RPBE//r2SCAN+rVV10 run on Ge(001)-(2×1), bare except at the reaction site, reaction PH* → P* + H* (decomposition of an adsorbed fragment; the group's H moves to a surface Ge atom that is bonded to its site) bridging neighbouring atoms of two dimers in one row (Ge and Ge), 2.56 nm² cell (remark: r2SCAN+rVV10 missed its lab check on barriers; other bonds change too; the forward barrier counts from a state in which a bond has already changed; the surface rearranged as it relaxed) finished: activation barrier (from the start of the path) = 1.34 eV, reverse barrier = 0.74 eV
ωB97M-V//r2SCAN+rVV10 run on Cl-covered Ge(001)-2×1, reaction Si2H6(g) + Cl* → SiH3* + SiH3Cl(g) (exchange with a surface group; the two bonds swap partners) at a surface Sn atom next to Ge, 2.56 nm² cell (remark: not checked against measurements) finished: activation barrier (from the adsorbed state) = 2.22 eV, transition-state energy (relative to the separated reactants) = 1.76 eV, reverse barrier (from the adsorbed products) = 2.82 eV, overall barrier (largest rise from any state to a later one, desorption included) = 2.22 eV
r2SCAN on r2SCAN+rVV10 geometries run on amorphous HfSiO4, reaction Hf-O + CH3OH → Hf-OCH3 + H-O of one molecule with one Hf-O bond, at the bond with the lowest transition state found (remark: barely checked against measurements; a learned potential made the glass; probably about 0.2 eV too low, to judge by coupled cluster on molecules; the search is unsure in glasses with a metal; includes the molecule's move from another atom, where it may react more easily) finished: activation barrier (from the molecule's lowest state beside the bond) = 0.36 eV
r2SCAN+rVV10 run on hydroxylated α-cristobalite SiO2(101) with 4.9 single silanols per nm², reaction O-SiMe3* + Ta(NMe2)5 → O-Ta(NMe2)4* + SiMe3(NMe2) (inhibitor's displacement; following O-H* + SiMe3(NMe2) → O-SiMe3* + HNMe2; the grafted Si is bonded to one O of the surface), 1.63 nm² cell (remark: not checked against measurements; a lower path may exist; the saddle covers only part of the step) finished: activation barrier (from the adsorbed state) = 2.86 eV, transition-state energy (relative to the separated reactants) = 1.85 eV, reverse barrier (from the adsorbed products) = 2.63 eV, overall barrier (largest rise from any state to a later one, desorption included) = 2.86 eV
rev-vdW-DF2//r2SCAN+rVV10 run on H-passivated InN(0001), except at the reaction site, reaction SiH2(g) + NH2* → NH(SiH3)* (insertion in a surface bond) at a surface In atom, H on three top atoms in four, a neighbouring In bears H, 1.30 nm² cell (remark: not checked against measurements; a higher saddle may lie on the way; the surface rearranged as it relaxed) finished: activation barrier (from the adsorbed state) = 3.15 eV, reverse barrier = 2.39 eV
r2SCAN+rVV10 run on hydroxylated β-Ga2O3(010) with 5.8 terminal and 5.8 bridging OH/nm², reaction O-Ga(NMe2)2* + H2O → O-Ga(NMe2)(OH)* + HNMe2 (co-reactant's ligand exchange; following O-H* + Ga(NMe2)3 → O-Ga(NMe2)2* + HNMe2; the grafted Ga is bonded to one O and one OH of the surface), 1.37 nm² cell (remark: this method missed its lab check on barriers; a higher saddle may lie on the way; the saddle covers only a later part of the step) finished: activation barrier (from the adsorbed state) = 0.62 eV, transition-state energy (relative to the separated reactants) = -0.38 eV
RPBE//r2SCAN+rVV10 run on hydroxylated m-HfO2(-111) with 2.3 terminal and 2.3 bridging OH groups per nm², reaction O-Sn(NMe2)3* + H2O → O-Sn(NMe2)2(OH)* + HNMe2 (co-reactant's ligand exchange; following O-H* + Sn(NMe2)4 → O-Sn(NMe2)3* + HNMe2; the grafted Sn is bonded to two O of the surface), 1.31 nm² cell (remark: r2SCAN+rVV10 missed its lab check on barriers; a higher saddle may lie on the way; the barrier may be largely the molecule's release from another site) finished: activation barrier (from the adsorbed state) = 0.68 eV, transition-state energy (relative to the separated reactants) = 0.06 eV, reverse barrier (from the adsorbed products) = 0.95 eV
RPBE//r2SCAN+rVV10 run on otherwise clean Si(001)-2×1, reaction SiH2Cl* → SiH2* + Cl* (decomposition of an adsorbed fragment; the group's Cl moves to a surface Si atom that is three or more bonds from its site, and its Si atom bonds to a surface Si atom that is two bonds from its site) at the two atoms of one dimer (Si-SiH2Cl and Ge-Cl), 2.36 nm² cell (remark: r2SCAN+rVV10 missed its lab check on barriers; a state with two lone dangling bonds may have a lower, spin-polarized form; the reference surface relaxed to a lower form) finished: activation barrier = 0.72 eV, reverse barrier = 0.93 eV
rev-vdW-DF2//r2SCAN+rVV10 run on 4H-polytype SiC, (000-1) surface with bilayer steps, remaining dangling bonds terminated by H, reaction SiF4(g) → SiF3* + F* (dissociative adsorption; SiF3 goes to the Si atom and F to the C atom) at an atom of a step's edge and the lower terrace's nearest (bare Si and bare C), 2.62 nm² cell (remark: r2SCAN+rVV10 missed its lab check on barriers; a barrierless path may exist; a lower path may exist) finished: activation barrier (from the adsorbed state) = 0.77 eV, transition-state energy (relative to the separated reactants) = 0.50 eV, reverse barrier = 1.25 eV, overall barrier (largest rise from any state to a later one) = 0.77 eV
r2SCAN+rVV10 run on amorphous Si3N4 with 4.3 NH2 and 4.3 NH per nm², etch step (*N)2(*NH)SiF + HF(g) → (*N)(*NH)SiF2 + *NH (HF breaking the Si-N back bond (to *N)), at the Si that starts bonded to F at 1.61, N at 1.70, N at 1.78 and N at 1.82 Å, whose 1.78 Å bond breaks, 1.16 nm² cell (remark: this method missed its lab check on barriers; a higher saddle may lie on the way; a proton is already shared or passed in the adsorbed state; its edge-sharing tetrahedra may be unusually reactive; one patch of a glass that a learned potential made; one site of one small amorphous model; the surface is metastable, as it has a lower form) finished: activation barrier (from the adsorbed state) = 1.43 eV
ωB97M-V//r2SCAN+rVV10 run on otherwise adsorbate-free GaN(11-20) surface, reaction H2(g) + C2H5* → H* + C2H6(g) (exchange with a surface group; the molecule's H atom bonds to the surface group's C atom, and the rest of the molecule stays on the surface) at a surface Ga atom, a neighbouring N bears H, 1.14 nm² cell (remark: not checked against measurements) finished: activation barrier (from the adsorbed state) = 1.40 eV, transition-state energy (relative to the separated reactants) = 1.20 eV, reverse barrier (from the adsorbed products) = 1.34 eV, overall barrier (largest rise from any state to a later one, desorption included) = 1.40 eV
PBE0-D3(BJ) on r2SCAN+rVV10 geometries run on a-Y2O3, reaction Y-O + NH3 → Y-NH2 + H-O of one molecule with one Y-O bond, at one 2.33 Å bond picked for a low product, with the attacked Y bonded to 7 O, and the leaving O to 4 Y at angles of 103°, 132° and 139° to the bond (remark: barely checked against measurements; a learned potential made the glass; other bonds change too; probably about 0.2 eV too low, to judge by coupled cluster on molecules; the search is unsure in glasses with a metal) finished: activation barrier (from the molecule's lowest state beside the bond) = 0.31 eV
r2SCAN+rVV10 run on bare α-Al2O3(0001), reaction SiH2(NEt2)2 → SiH2(NEt2)* + NEt2* (dissociative adsorption), 1.37 nm² cell (remark: this method missed its lab check on barriers; the saddle may be that of another motion) finished: activation barrier (from the adsorbed state) = 1.54 eV, transition-state energy (relative to the separated reactants) = -1.84 eV, reverse barrier = 0.02 eV
rev-vdW-DF2//r2SCAN+rVV10 run on dimerized Si(100)-(2×1) with one terminal Si-Br bond per dimer atom, etch step (*Si)2(*SiBr)SiBr + MeOH(g) → (*Si)2(*SiBr)Si(OCH3) + HBr(g) (MeOH replacing Br), 1.18 nm² cell (remark: r2SCAN+rVV10 missed its lab check on barriers) finished: activation barrier (from the adsorbed state) = 0.84 eV, transition-state energy (relative to the separated reactants) = 0.63 eV, reverse barrier (from the adsorbed products) = 0.72 eV, overall barrier (largest rise from any state to a later one, desorption included) = 0.84 eV
r2SCAN+rVV10 run on amorphous hydrogenated silicon carbide (a-SiC:H) containing 42 at.% hydrogen (Si40C44H60 model), reaction Si-H + CH3OH → Si-OCH3 + H2 of one molecule with one Si-H bond, at the bond with the lowest transition state found (remark: barely checked against measurements; the glass is a bond-switching model; probably about 0.2 eV too low, to judge by coupled cluster on molecules) finished: activation barrier (from the molecule's lowest state beside the bond) = 1.52 eV
PBE0-D3(BJ) on r2SCAN+rVV10 geometries run on a-ZnSnO3, reaction Zn-O + H2O → Zn-OH + H-O of one molecule with one Zn-O bond, at one 1.98 Å bond picked for a low product, with the attacked Zn bonded to 5 O, and the leaving O to 2 Zn and 2 Sn at angles of 94°, 102° and 108° to the bond (remark: barely checked against measurements; a learned potential made the glass; other bonds change too; probably about 0.2 eV too low, to judge by coupled cluster on molecules; the search is unsure in glasses with a metal; includes the molecule's move from another atom, where it may react more easily; the attacked bond doesn't fully break) finished: activation barrier (from the molecule's lowest state beside the bond) = 1.73 eV
r2SCAN on r2SCAN+rVV10 geometries run on a-SnO2, reaction Sn-O + H2O → Sn-OH + H-O of one molecule with one Sn-O bond, at one 2.04 Å bond picked as typical, with the attacked Sn bonded to 7 O, and the leaving O to 3 Sn at angles of 109° and 133° to the bond (remark: barely checked against measurements; a learned potential made the glass; other bonds change too; probably about 0.2 eV too low, to judge by coupled cluster on molecules; the search is unsure in glasses with a metal; includes the molecule's move from another atom, where it may react more easily) finished: activation barrier (from the molecule's lowest state beside the bond) = 1.69 eV